## conversion of the ring species cyclo[CH2CH2CH2CH2CH2CH]* to cyclo[CH2CH2CH2CH2CHCH]* with release of H* onto Ir(111)
RPBE//rev-vdW-DF2 results
remark: not checked against measurements
reaction energy at infinite separation of the adsorbed species: -0.04 eV

## Ru(0001) (clean surface), reaction Ru(tmm)(CO)3 → Ru(tmm)(CO)2* + CO* (Ru(tmm)(CO)3 = tricarbonyl(trimethylenemethane)ruthenium) at a full inhibitor layer of benzenethiol (bound by PhSH → C6H5* + S* + ½ H2; 1.9 per nm²), less one molecule per cell,, 1.57 nm² of surface per supercell
rev-vdW-DF2//r2SCAN+rVV10 results
remark: not checked against measurements
E(adsorbed products) − E(separated reactants): -3.49 eV

## the reaction CH2CHC* → CHCHC* + H* on Mo(321)
r2SCAN+rVV10//rev-vdW-DF2 results
remark: not checked against measurements
reaction energy at infinite separation of the adsorbed species: -0.44 eV

## amorphous SiO2 with 4.1 OH/nm², reaction O-H* + Ru(acac)2(CO)2 → O-Ru(acac)(CO)2* + Hacac (Ru(acac)2(CO)2 = bis(acetylacetonato)dicarbonylruthenium) at a full inhibitor layer of acetic acid (bound by AcOH + OH* → C2H3O2* + H2O; 3.4 per nm²), 1.45 nm² of surface per supercell
HSE06-D3(BJ)//r2SCAN+rVV10 results
remark: not checked against measurements; one patch of a glass that a learned potential made; other bonds change too; the slab has a lower form
E(adsorbed products) − E(separated reactants): 0.77 eV
net reaction energy with reactants and products at infinite separation: 0.73 eV